| compound | space group | functional | result | observed |
|---|---|---|---|---|
| In4Al4AsN7 | P3m1 | PET-OMat-S (machine-learned potential) | GH 55.11 GPa; VRH Young's modulus 144.1 GPa; elastic stiffness constant C11 199.9 GPa; elastic stiffness constant C12 85.85 GPa; elastic stiffness constant C13 77.14 GPa; elastic stiffness constant C33 243.9 GPa | - |
| SnPbGe2Si2 | Cm | MACE-MPA-0 (machine-learned potential) | GH 20.42 GPa; VRH Young's modulus 54.16 GPa; highest zone-center phonon frequency of the computed cell 349.5 cm⁻¹; mixing enthalpy with respect to Cm SnGeSi and Cm PbGeSi 10.61 meV/atom; Poisson's ratio (Hill) 0.326; longitudinal sound velocity vl (polycrystalline) 3.802 km s⁻¹ | - |
| rock-salt aluminum nitride | - | RPBE | GH 206.4 GPa; VRH Young's modulus 482.5 GPa; elastic stiffness constant C11 401.0 GPa; elastic stiffness constant C12 163.5 GPa; elastic stiffness constant C44 298.9 GPa; Poisson's ratio (Hill) 0.169 | AlN (P63mc): shear modulus = 126 GPa (ceramic, hot-pressed), Young's modulus = 310 GPa (ceramic, 99.8% pure), Poisson's ratio = 0.25 (ceramic, hot-pressed) |
| defect chalcopyrite zinc aluminum selenide | - | PET-OMat-S+D3(BJ) (machine-learned potential) | GH 28.25 GPa; VRH Young's modulus 69.87 GPa; elastic stiffness constant C11 64.99 GPa; elastic stiffness constant C12 30.73 GPa; elastic stiffness constant C13 34.13 GPa; elastic stiffness constant C33 70.72 GPa | - |